First-principles data

Crystal  System  Method  Remark  Result
cubic YMg(110) deposited on trigonal Te(10-10)  -  r2SCAN+rVV10  this method failed a lab check: work of separation  work of interfacial separation 2.37 J m-2
F-43m InP(110) on F-43m CdSe(110), fit 2  -  r2SCAN+rVV10 with dielectric-dependent hybrid r2SCAN band edges  this method missed its lab check  hole barrier from the film into the substrate 0.61 eV; electron barrier from the substrate into the film 0.39 eV
Ti3Pt on H-terminated diamond(110)  -  r2SCAN with HSE06 band edges  this method failed its lab check  electron Schottky barrier 4.86 eV; hole Schottky barrier 0.43 eV
amorphous Y0.7Zr0.3O1.65 on 4H-SiC  -  r²SCAN  a learned potential made the glass  gate insulator density ρ<sub>ins</sub> 5.085 g/cm^3; optical permittivity of the dielectric 3.978
tetragonal MgF<sub>2</sub>(100) deposited on fcc Cu(110)  -  r2SCAN+rVV10  an idealized interface; this method failed its lab check  inverse interface capacitance (electronic response only) 1.6 m²/F; interface contribution to EOT (frozen ions) 0.6 Å
hexagonal Pd<sub>2</sub>Si(0001) on top of GaSe(0001) (P6<sub>3</sub>/mmc)  -  r2SCAN+rVV10 with HSE06 band edges  this method failed a lab check: a barrier's change between two metals on one substrate  electron Schottky barrier 0.26 eV; hole Schottky barrier 1.54 eV
Pd<sub>3</sub>B on O-terminated diamond(110)  -  r²SCAN  -  specific interface energy γ<sub>i</sub> 1.24 J m-2
a-Y<sub>0.6</sub>Al<sub>0.4</sub>O<sub>1.5</sub>/InGaAs<sub>2</sub> interface  -  dielectric-dependent PBE0  a learned potential made the glass; this method failed its lab check  theoretical insulator bandgap E<sub>g</sub> 6.206 eV
α-B<sub>6</sub>O(01-12) grown on orthorhombic MgSiN<sub>2</sub>(010)  -  r2SCAN+rVV10 with HSE06 band edges  -  hole barrier from the film into the substrate 1.84 eV; electron barrier from the substrate into the film -0.94 eV
B_Si at the C49-TiSi<sub>2</sub>(131)/Si(111) interface  1.3 x 10^14 cm^-2  r²SCAN  another sort of site lies lower; an idealized interface; this method failed its lab check  impurity energy on the silicon sublattice deep inside C49-TiSi<sub>2</sub>, measured from the main interface site 0.01 eV
hexagonal AlN(10-10) deposited on rock-salt NaI(100)  -  r2SCAN+rVV10  -  work of interfacial separation 0.43 J m-2; shortest nearest-neighbor distance across the interface 2.47 Å; dipole-induced potential shift at the interface 0.64 eV
Ta<sub>2</sub>Se/1L-InSe contact  -  r2SCAN+rVV10 with HSE06 band edges  this method failed a lab check: a barrier's change between two contacts, against spectra  electron Schottky barrier 0.08 eV; hole Schottky barrier 2.332 eV